Simulation summary

solid Ti(C7H7)(C5H4Me) (C7H7 has SMILES C1=CC=C[CH-]C=C1) (molecular crystal, space group P21/c, 4 formula units per primitive cell, hypothetical packing copied from the Zr analogue) was studied in rev-vdW-DF2, where its d_avg(Ti–C) equals 2.259 Å, its shortest non-bonded C...H distance between molecules equals 2.58 Å, its shortest intermolecular hydrogen–hydrogen contact distance equals 2.12 Å and its shortest intermolecular carbon–carbon contact distance equals 3.50 Å.